DFT results

Compound  Symmetry  System  Theory  Remark  Result
C$_2$Ga$_2$TiZr$_5$  Amm2, No. 38  -  r²SCAN  -  volume 17 Å3/atom
TiTe  P4/nmm  sheet, 1 layer  HISS  -  mean density of states in a window of roughly ±0.2 eV centred on E$_F$ 0.489 states/eV per atom
Ni6CuAgAl4  I4/mmm  -  PBEsol  -  mean density of states in a window of roughly ±0.4 eV centred on E$_F$ 0.491 states/eV per atom; shear modulus (VRH average) 51.83 GPa; isotropic Young's modulus in the Voigt–Reuss–Hill (VRH) scheme 141.4 GPa; maximum zone-centre vibrational frequency of the computational cell 370.6 cm-1; mixing energy relative to Ni$_3$CuAl$_2$ and Ni$_3$AgAl$_2$ in the P4/mmm structure 20.07 meV per atom; ν (Hill average) 0.364
NbMo2Al8  C2/m  (100) surface, 4.5 Å film  HSE12s  -  calculated energy band gap 0.0 eV
GaIn$_3$Se$_4$  Pm$\bar{3}$m, No. 221  -  MACE-MPA-0 (machine-learned potential)  -  shear modulus (VRH average) 18.99 GPa; isotropic Young's modulus in the Voigt–Reuss–Hill (VRH) scheme 49.42 GPa; maximum zone-centre vibrational frequency of the computational cell 130.7 cm-1; mixing energy relative to InSe and GaSe in the Fm$\bar{3}$m structure 6.063 meV per atom; ν (Hill average) 0.301; v$_L$ (polycrystal) 3.336 km s⁻¹
strontium orthovanadate  R$\bar{3}$m, No. 166  Rh$_\text{Sr}$ defect (10-fold site), 1 in 6  HSE06  -  unit-cell edge length a 5.646 Å; unit-cell parameter c 19.45 Å; ⟨d$_{NN}$⟩ (dopant site, 10-fold coordination) 2.678 Å; volume change per atom -2.466 %
TiNbCo2Al2  Pm  -  MS0  -  mean density of states in a window of roughly ±0.4 eV centred on E$_F$ 0.582 states/eV per atom
Nb$_2$Te$_3$  C2/m, No. 12  (100)-oriented surface, 18.6 Å film  optB88-vdW  doubtful: it includes the strain energy of another functional's geometry  E$_{surf}$ 0.1 J m⁻²
AlBa$_2$Pt$_2$  R$\bar{3}$m, No. 166  (10$\bar{1}$0)-oriented surface, 7.5 Å film  HSE06  -  E$_{vac}$ − E$_F$ 2.8 eV
L10 RhV  -  Co$_\text{Rh}$ defect, 1 in 16  BEEF-vdW  doubtful: it includes the strain energy of another functional's geometry  substitution energy E$_{sub}$ 0.6 eV
GeIr$_4$Si$_3$Zr$_4$  Pm, No. 6  -  r2SCAN+rVV10  -  mean density of states in a window of roughly ±0.4 eV centred on E$_F$ 0.504 states/eV per atom; mixing energy relative to ZrIrGe and ZrIrSi in the Pnma structure -2.065 meV per atom
C14 Nb$_2$Ni$_3$Si  -  (10$\bar{1}$0)-oriented surface, 4.2 Å film  vdW-DF3-opt2  -  E$_{vac}$ − E$_F$ 4.4 eV